Calculated properties

Co4InGe6 (space group I-42m), (110) surface, no spin by DFT (r2SCAN) => surface energy per unit area 1.12 J/m^2
Sc11Ir4 (space group Fm-3m), (311) surface by DFT (r2SCAN) => surface energy per unit area 1.63 J/m^2
In3Te (space group Imma), (011) surface by RPBE (remark: perhaps lowered by a distortion) => surface energy per unit area 0.10 J/m^2
TlPb4Se5 (space group I4/mmm), (114) surface by r²SCAN+rVV10 => surface energy per unit area 0.44 J/m^2
Pd2PtCu (space group Cmmm), (021) surface by DFT (r2SCAN) => surface energy per unit area 1.64 J/m^2
hexagonal InNiLa (space group P-62m, #189), (11-21) slab, alternative slab cut, spin polarization off by DFT (r2SCAN) => surface energy per unit area 1.04 J/m^2
orthorhombic Cu10MgY (space group Pmmm, #47), (011) slab by DFT (r2SCAN) => surface energy per unit area 1.46 J/m^2
Zr5Pb3Sn (space group P63/mcm), (10-12) surface by DFT (r2SCAN) => surface energy per unit area 1.36 J/m^2
monoclinic NiTa11Si24 (space group C2, #5), (11-1) slab, without spin polarization by DFT (r2SCAN) => surface energy per unit area 1.86 J/m^2
tetragonal Mg2TeSe (space group I-42d, #122), (101) slab by r²SCAN+rVV10 => surface energy per unit area 0.64 J/m^2
hexagonal In3Zr10Sb3 (space group P-62m, #189), (11-22) slab by DFT (r2SCAN) => surface energy per unit area 1.53 J/m^2
orthorhombic Sc5As4S (space group Immm, #71), (105) slab by DFT (r2SCAN) => surface energy per unit area 0.70 J/m^2
orthorhombic MoTiB2 (space group Amm2, #38), (001) slab by DFT (r2SCAN) => surface energy per unit area 3.46 J/m^2
Zr27AsTe26 (space group P-6m2), (11-20) surface by DFT (r2SCAN) => surface energy per unit area 1.10 J/m^2
tetragonal InCuTe2 (space group I-42d, #122), (110) slab by DFT (r2SCAN) => surface energy per unit area 0.35 J/m^2
triclinic SnHgAg2TeSe3 (space group P1, #1), (010) slab by DFT (r2SCAN) => surface energy per unit area 0.24 J/m^2